Calculated properties

Tl2MnAuBr6 [No. 1]; HSE; calculated direct gap E_g^dir: 0.78 eV; calculated E_g^SOC: 0.55 eV
C14H26CuO20S2 [No. 2]; HSE; calculated direct gap E_g^dir: 3.50 eV
Na3Mg2WO6 [C2/m]; HSE; calculated direct gap E_g^dir: 1.86 eV
EuZnH4 [No. 62]; HSE; calculated direct gap E_g^dir: 1.87 eV
C12H16Br2N2Na2O7S2 [C2]; HSE; calculated direct gap E_g^dir: 4.60 eV; calculated E_g^SOC: 4.54 eV
LaInS2 [No. 194]; HSE; calculated direct gap E_g^dir: 2.40 eV; calculated E_g^SOC: 1.94 eV
RbKMg2Bi2 [No. 99]; HSE; calculated direct gap E_g^dir: 1.01 eV; calculated E_g^SOC: 0.35 eV; calculated minimum vertical band gap in the presence of SOC: 0.40 eV
Rb2AgRuBr6 [No. 12]; HSE; calculated direct gap E_g^dir: 1.83 eV
Hf2N2S [No. 194]; HSE; calculated direct gap E_g^dir: 2.96 eV; calculated E_g^SOC: 1.76 eV; calculated minimum vertical band gap in the presence of SOC: 2.94 eV
CaPd(BO3)2 [No. 148]; HSE; calculated direct gap E_g^dir: 3.55 eV; calculated E_g^SOC: 3.44 eV
CaAgP [No. 216]; r²SCAN; calculated direct gap E_g^dir: 0.96 eV
Sr2Ti6O11N2 [Cm]; HSE; calculated direct gap E_g^dir: 3.64 eV; calculated E_g^SOC: 3.62 eV